Calculated properties

Compound & Space group & Case & Method & Remark & Result \\
\hline
bare α-quartz SiO2(0001), closed by siloxane bridges & - & etch step (*O)3SiF + HF(g) + H2O(g) → (*O)2SiF2 + *OH + H2O(g) (HF breaking the Si-O back bond, with H2O as the proton's relay; once the site has reacted with 1 HF), 1.44 nm² cell & r2SCAN+rVV10 & - & zero-point correction to the activation barrier (from the adsorbed state) 0.01 eV; zero-point correction to the transition-state energy (relative to the separated reactants) 0.18 eV; zero-point correction to the co-adsorption energy of both molecules before reaction 0.17 eV; zero-point correction to the reaction energy (from the separated reactants to the separated products) 0.08 eV \\
bare (110)-oriented molybdenum surface & - & ordered monolayer of the alcohol C4H10O (R-OH → RO* + ½ H2, R = butyl), Γ = 4.77 molecules nm⁻², 1/cell & r2SCAN+rVV10 on rev-vdW-DF2 geometries & not checked against measurements & reaction energy per molecule (from the uncoated surface and the gas, negative if favourable) -1.97 eV; work function of the uncoated surface 4.76 eV \\
4H-SiC & P63mc & S on C's site next to interstitial F, 4H polytype, charge +1, on the C site with 4 Si at 1.88 to 1.90 Å, atom: S with 4 Si at 2.10 to 2.25 Å and 1 F at 2.23 Å, part of the defect & PBEsol ΔSCF on r2SCAN geometries & such values missed their lab check, which had only other elements & core-level S 2p binding-energy shift (relative to S on C's site at charge +2) -0.59 eV \\
surface-fluorinated monoclinic HfO2(001) bearing 7.6 bridging fluorine atoms per square nanometer & - & surface Hf atom (bonded to 5 O and 2 F, and to O of the adsorbate; 1.4 Å below the adsorbate-free surface's top heavy atom) beside adsorbed atomic O, at a coverage of 0.95/nm² & HSE06 ΔSCF on r2SCAN+rVV10 geometries & its lab check passed, but had no case like this; one of several forms of this termination; the surface is metastable, as it has a lower form; its calibration, in a metal, may not carry over; less sure for a transition metal in a compound & core-level Hf 4f7/2 binding energy (from the vacuum level of the adsorbate-free surface, calibrated to one measured line) 23.06 eV \\
Ta–O bond cleavage in TaO(OH)2-OTaO(OH)2 (a cluster model of Ta2O5) by F⁻ in aqueous solution & - & 3 additional explicit water molecules, 1 M etchant, alternative to the lowest pathway found, incoming group binds to the metal first & ωB97M-V/SMD//B3LYP-D4 & this method missed its lab check; the metal has fewer neighbors than in many solids, so may react far more easily than its film; the metal may hold too few waters; ωB97M-V's barriers on metals are below measured ones; forms with a further bridge, which can be much lower, were left out & Gibbs energy barrier at 25 °C (largest rise from the reactants or any minimum reached first) 73.6 kJ/mol \\
NiF2(110) & - & reaction Ni* + 2 F* + 2 HI(g) → Ni vacancy + NiI2(g) + 2 HF(g) at a top Ni atom (originally bonded to 5 F), 1.20 nm² surface cell & r2SCAN+rVV10 & this method missed its lab check on which materials etch & overall reaction energy per atom removed 4.00 eV \\
BN & F-43m & C on B's site next to C on B's site, charge -1, spin 1/2, about C1 symmetry, nucleus: C with 2 N at 1.43 to 1.44 Å and 1 C at 1.45 Å, part of the defect and with the most spin & HSE06 & this charge is never the stable one & principal ¹³C hyperfine value (smallest in size) 584 MHz; principal ¹³C hyperfine value (middle in size) 589 MHz; principal ¹³C hyperfine value (largest in size) 747 MHz; core-polarization part of the isotropic ¹³C hyperfine coupling -54.7 MHz \\
H-decorated O vacancy near the interface of amorphous HfO2 on amorphous SiO2 & - & 5.5 angstroms inside the HfO2 (amorphous) from interface 1 & r2SCAN & one site in one model; the passivant doesn't stay bonded at the defect; this method missed its lab check & O-H bond length (charge state +3) 1.020 Å; harmonic O-H stretch wavenumber (charge state +3) 2608 cm-1; anharmonic O-H stretch wavenumber (charge state +3) 2014 cm-1; harmonic O-D stretch wavenumber (charge state +3) 1898 cm-1; anharmonic O-D stretch wavenumber (charge state +3) 1581 cm-1 \\
zinc-blende gallium arsenide & - & gallium–arsenic defect pair (Ga_As–As_Ga), charge -1, spin 1/2, about C3v symmetry, nucleus: As with 3 Ga at 2.46 Å and 1 As at 2.52 Å, with the most spin, mean of 3 alike & r2SCAN on HSE06 geometries & this charge is never the stable one & quadrupole coupling eQVzz/h of ⁷⁵As 86.7 MHz; net spin on the atom (in its Voronoi cell) 0.147 electrons \\
MgO (magnesium oxide) & Fm-3m & nickel on the magnesium site, charge -1, spin 1/2, about D2h symmetry, nucleus: O with 5 Mg at 1.99 to 2.09 Å and 1 Ni at 2.23 Å, 2.23 Å from the atom with the most spin, mean of 2 alike & HSE06 & - & net p spin on the atom (in its PAW sphere) 0.007 electrons \\
Si3≡C• dangling bond near the Al2O3/4H-SiC(0001) interface & - & 0.9 Å into the 4H-SiC from interface 2, the C face, (000-1), of 4H-SiC against Al2O3, total charge 0, reaction: C-H → bare C + H in a nearby bond & RPBE + transition-state theory with a kT/h prefactor & one path at one site in one model; may include a change elsewhere in the stack; the same calculation in HSE06 missed its lab check & log10 of the zero-point-corrected forward rate per second (at 125 °C) -22.5; log10 of the zero-point-corrected forward rate per second (at 400 °C) -7.8; log10 of the zero-point-corrected reverse rate per second (at 125 °C) 6.6; log10 of the zero-point-corrected reverse rate per second (at 400 °C) 9.4 \\
monoclinic ZrO2 & P21/c & Cl on O's site next to La on Zr's site, charge -1, spin 1/2, on the O site with 3 Zr at a mean 2.09 Å, about C1 symmetry, nucleus: O with 4 Zr at 2.13 to 2.30 Å, 3.76 Å from the atom with the most spin & HSE06 & - & principal ¹⁷O hyperfine value (smallest in size) 1.42 MHz; principal ¹⁷O hyperfine value (middle in size) 1.56 MHz; principal ¹⁷O hyperfine value (largest in size) -5.03 MHz; core-polarization part of the isotropic ¹⁷O hyperfine coupling 1.39 MHz \\
bare Si(100), with buckled dimers (p(2×2)) & - & one impact of a neutral 25 eV Xe atom, incident along the normal, on a line that passes 1.79 Å from Si at the top and 0.84 Å from Si 1.4 Å below the top, slab at 0 K & r2SCAN+rVV10 on r2SCAN geometries & not checked against measurements; a longer run might end differently; not converged with the k-mesh; one trajectory, not a mean & lasting energy change (of the relaxed slab and whatever left it, at rest, over the untouched slab and the free projectile) 5.28 eV \\
w-aluminum nitride & - & potassium on the aluminum site, charge +1, spin 3/2, about C3v symmetry, nucleus: Al with 4 N at 1.86 to 1.89 Å, 1.89 Å from the atom with the most spin, mean of 6 alike & PBEsol on HSE06 geometries & a state with opposed spins is lower; the ground state is unsure; the isotropic part lacks core polarization & isotropic ²⁷Al hyperfine coupling a -7.16 MHz; axial ²⁷Al hyperfine coupling b (A∥ = a + 2b) 0.19 MHz \\
beta-silicon nitride & P6_3/m & aluminum on the silicon site, defect conc. 1E20/cm³, zero charge, 1 unpaired e⁻, directional avg. & r2SCAN + T-matrix and Boltzmann transport & this method missed its lab check; leaves out scattering by the defect's spin or reorientation; this method makes the pure crystal's conductivity far too high; sensitive to a small gap between the defect's levels & added thermal resistivity at 300 K 3.2 m K/kW \\
amorphous oxide with a metal composition of In:Ga:Zn = 1:1:2 & - & Ga atom (with a share of the trapped electrons; neighbours O at 1.87, 1.90 and 1.90 Å; nearest metal Zn at 2.42 Å; 1.63 Å from the defect) at an O vacancy with one H 3.4 Å away (charge -1; as H on metal; the missing O was bonded to 1 Ga and 3 Zn; the metals nearest to the vacant site are Zn at 1.5 Å, Ga at 1.6 Å, Zn at 2.8 Å, Zn at 3.3 Å and Zn at 3.4 Å) & HSE06 ΔSCF on r2SCAN geometries & not checked against measurements; a learned potential made the glass; metals trap two of the electrons, and in HSE06 such forms are almost never as stable as charge +1; without the cell's charged background, about 0.2 eV higher per unit of positive charge & core-level Ga 2p binding-energy shift (relative to its element's mean in the defect-free film) -0.80 eV \\
Ge_2O≡Ge• dangling bond with added OH, near the Al2O3/Ge(001) interface & - & 0.2 Å deep in Ge, interface 2, bottom Ge(001)/Al2O3 interface & HSE06 & one site in one model; shallow levels aren't counted; a lower structure may be missing; the passivant also bonds to other atoms & stable charge across the gap of Ge 0.00 e \\
sapphire (alumina) & - & nickel on the aluminum site, total spin moment of 2 μB in the -1 charge state and 1 μB in the -2 charge state & DD-r2SCAN & - & mass-weighted displacement ΔQ between the charge states (-1/-2) 2.38 amu^½ Å; largest displacement of an atom between the charge states (-1/-2) 0.25 Å \\
bare GaN(10-10) & - & surface Ga atom (bonded to 4 N, and to Al of the adsorbate; 1.1 Å below the adsorbate-free surface's top heavy atom) beside reacted AlCl3 (split into AlCl2 (on Ga and N) and Cl (on Ga)), coverage 1.01 per nm² & HSE06 ΔSCF on r2SCAN+rVV10 geometries & its lab check passed, but had no case like this; other products may be lower & core-level Ga 2p3/2 binding-energy shift (relative to the substrate's own line) 0.24 eV \\